Formula & Symmetry & System & Theory & Remark & Result \\
\hline
ZnO (P63mc) with Zr on 6.25% of the Zn sites (2.6×10²¹ cm⁻³) & - & periodic array of neutral dopants, at the undoped r2SCAN lattice & r²SCAN & not checked against measurements & mean Δa/a$_{0}$ (free cell) 1.265 %; eigenstrain along the c axis 0.426 %; lattice strain ε$_{⊥c}$ for an unconstrained cell 1.684 %; relative change in lattice parameter per unit dopant concentration 4.78 Å3; calculated energy gap change attributable purely to doping-induced lattice strain -0.041 eV \\
gas-phase reaction MoO2F2 + H2 → MoO2HF + HF & - & - & transition-state theory on ωB97M-V//PBE0-D3(BJ) & not checked against measurements & lg(k′/s⁻¹) at 200 °C and 100 Pa coreactant partial pressure, pseudo-first-order -13.6; lg(k′/s⁻¹) at 300 °C and 100 Pa coreactant partial pressure, pseudo-first-order -10.6; lg(k′/s⁻¹) at 400 °C and 100 Pa coreactant partial pressure, pseudo-first-order -8.4 \\
clean Si(001)-(2×1) & - & reaction Si3H8(g) → Si3H7* + H* (dissociative adsorption) at neighbouring atoms of two dimers in one row (bare Si and bare Si), 2.36 nm² supercell & transition-state theory on rev-vdW-DF2//r2SCAN+rVV10 & r2SCAN+rVV10 missed its lab check on barriers & log10 of the rate constant in s⁻¹ from the adsorbed state at 800 °C 10.9; log10 of the rate constant in s⁻¹ from the adsorbed state at 1000 °C 11.1 \\
atomic H adsorbed on fluorinated bixbyite Y2O3(111), with 3.1 bridging F per nm² & - & surface coverage 0.52 /nm² & RPBE-D3//r2SCAN+rVV10 & not checked against measurements & adsorption energy (negative if bound) -1.16 eV; E$_{ads}$ (vs. ½ H$_{2}$) 1.12 eV \\
reaction Ru(chd)(CO)* → Ru(CO)* + chd* on Ru(10-11) & - & chd: 1,3-cyclohexadiene & optB88-vdW//rev-vdW-DF2 & this method puts whole depositions too far uphill & Δ$_{r}$E for separately adsorbed species 0.07 eV \\
the reaction SiI3N(CH3)2* → SiI2N(CH3)2* + I* on Si-terminated tetragonal MoSi2(112) & - & - & r2SCAN+rVV10//rev-vdW-DF2 & the same calculation in rev-vdW-DF2 missed its lab check & transition-state energy relative to the adsorbed reactant 0.42 eV; saddle-point energy with respect to the gaseous reactant -0.79 eV \\
interstitial O in amorphous In-Ga oxide (In:Ga = 1:2) & - & at a site where it rests at charge 0 as a peroxide ion, with O bonded to Ga at 1.97 Å, Ga at 1.99 Å, and O bonded to Ga at 2.13 Å, In at 2.23 Å & HSE06 (relaxed in HSE06) & a learned potential made the glass; not checked against measurements, and a related check on crystals missed; one site in one model & transition level ε(0/1-) measured down from the CBM 0.51 eV; transition level ε(1-/2-) measured down from the CBM 1.54 eV; transition level ε(0/2-) measured from the VBM 2.00 eV; acceptor ionization energy (0/1-) 2.52 eV; transition level ε(1-/2-) measured from the VBM 1.49 eV \\
freestanding GaN thin film with (10-10) orientation and 5 cation layers derived from the wurtzite structure (P63mc) & - & no adsorbates & r2SCAN+rVV10 & this method missed its lab check & percent change in the distance between cation planes 1 and 2 with respect to the bulk (counting inward from each surface and averaging the two) -2.8 %; percent change in the distance between cation planes 2 and 3 with respect to the bulk (counting inward from each surface and averaging the two) -0.6 % \\
Sn4P3 & R-3m & - & r²SCAN & - & a (hexagonal axes) 3.986 Å; lattice parameter c (hexagonal setting) 35.589 Å \\
θ-CuAl$_{2}$(001) slab with one Si atom substituted at the Cu site 1.0 Å below its Al-terminated surface & - & - & BEEF-vdW on rescaled rev-vdW-DF2 geometries & the same calculation in rev-vdW-DF2 missed its lab check on pure metals & substitution energy of Si for Cu relative to bulk Si and bulk Cu 0.69 eV \\
a free-standing (01-11) film of 6 cation layers cut from hexagonal (P-3m1) La2O3 & - & indexed on a 3.9 × 3.9 × 6.1 Å cell, 2×1 cell, with 1 H2O taken up on each face per 55 Å² cell & LDA on r2SCAN+rVV10 geometries & not checked against measurements; sensitive to the arrangement of H & magnitude of the vacuum potential step across the slab 0.00 eV \\
clean RuAl(110) surface & - & Si atom (in C2H7NSi; bonded to H and N, and to 2 Ru and Al of the surface) of reacted SiH3(NMe2) (split into C2H7NSi (on Al and Ru) and 2 × H (on Ru)), at a coverage of 1.00/nm² & r2SCAN on r2SCAN+rVV10 geometries & other products may be lower & ground-state partial charge on Si from Bader analysis 1.66 e; Bader charge on core-ionised Si, counting the hole's positive charge 0.66 e; adsorbate's uptake of Bader electrons in response to core ionisation (overstates the charge transfer) 1.52 \\